{"formula": "Al₄GeO₈", "sg": "C2/m, No. 12", "xc": "MACE-MPA-0 (machine-learned potential)", "shear modulus (Hill average) [GPa]": 95.36, "Young's modulus (Hill average) [GPa]": 240.9, "Poisson's ratio (Hill average)": 0.263, "longitudinal speed of sound in a polycrystal [km/s]": 8.765, "transverse speed of sound in a polycrystal [km/s]": 4.970, "elastic Debye temperature [K]": 758.4}
{"formula": "HfCo₂Si", "sg": "P4/mmm, No. 123", "xc": "PET-OMat-S (machine-learned potential)", "shear modulus (Hill average) [GPa]": 65.50, "Young's modulus (Hill average) [GPa]": 175.5, "elastic constant C11 [GPa]": 235.6, "elastic constant C12 [GPa]": 136.9, "elastic constant C13 [GPa]": 151.0, "elastic constant C33 [GPa]": 311.5}
{"formula": "ZnCd₃Te₃Se", "sg": "R3m, No. 160", "xc": "Stillinger-Weber (force field)", "shear modulus (Hill average) [GPa]": 22.15, "Young's modulus (Hill average) [GPa]": 57.56, "highest zone-centre vibration of the computed cell [cm⁻¹]": 278.2, "energy of mixing from ZnCd3Te4 and ZnCd3Se4 in the P-43m structure [meV/atom]": 10.15}
{"formula": "Ti2CuAl", "sg": "Pmmm", "xc": "EAM (force field)", "remark": "doubtful: it relaxed to a cell whose proportions differ from the given one's by over 8%", "shear modulus (Hill average) [GPa]": 33.41, "Young's modulus (Hill average) [GPa]": 90.33}
{"formula": "Ga₃Al₃N₄P₂", "sg": "Cm, No. 8", "xc": "PET-OMat-S (machine-learned potential)", "shear modulus (Hill average) [GPa]": 71.58, "Young's modulus (Hill average) [GPa]": 180.5, "Poisson's ratio (Hill average)": 0.261, "Vickers hardness (empirical estimate) [GPa]": 10.81}
{"formula": "SnGeSeTe", "sg": "R3m, No. 160", "xc": "PET-MAD-S 1.6 (machine-learned potential)", "remark": "doubtful: it relaxed to a cell whose proportions differ from the given one's by over 8%", "shear modulus (Hill average) [GPa]": 18.31, "Young's modulus (Hill average) [GPa]": 44.96, "elastic constant C11 [GPa]": 68.85, "elastic constant C12 [GPa]": 16.55, "elastic constant C13 [GPa]": 20.90, "elastic constant C33 [GPa]": 24.52}
{"formula": "HfZr₂WO₈", "sg": "P4̄m2, No. 115", "xc": "PET-OMat-S (machine-learned potential)", "shear modulus (Hill average) [GPa]": 94.17, "Young's modulus (Hill average) [GPa]": 241.8, "elastic constant C11 [GPa]": 377.8, "elastic constant C12 [GPa]": 211.5, "elastic constant C13 [GPa]": 62.16, "elastic constant C33 [GPa]": 302.4}
{"formula": "Ag₆GaSn", "sg": "P6̄m2, No. 187", "xc": "PET-OMat-S (machine-learned potential)", "shear modulus (Hill average) [GPa]": 10.23, "Young's modulus (Hill average) [GPa]": 29.34, "elastic constant C11 [GPa]": 88.40, "elastic constant C12 [GPa]": 72.39, "elastic constant C13 [GPa]": 62.03, "elastic constant C33 [GPa]": 94.77}